First-principles data

We ran GGA-PBE on Si4B2O9F4 [P1] and found that its density ρ is 1.12 g/cm3, its energy above the convex hull of competing phases is 5 meV per atom and its atomisation energy per atom is 6.11 eV/atom.
We ran r2SCAN+U on monoclinic Li<sub>2</sub>NiF<sub>5</sub> [Cm] and found that its density ρ is 3.40 g/cm3.
We ran r2SCAN+rVV10 on SrHgCl4 [I41/a] and found that its density ρ is 4.39 g/cm3, its energy above the convex hull of competing phases is 18 meV per atom and its atomisation energy per atom is 3.19 eV/atom.
We ran r²SCAN on hexagonal Ba<sub>3</sub>CdAl<sub>2</sub>Si<sub>3</sub> [P-62m] and found that its density ρ is 4.27 g/cm3, its energy above the convex hull of competing phases is -5 meV per atom, its atomisation energy per atom is 3.62 eV/atom and its D(E<sub>F</sub>) is 0.37 per eV per atom.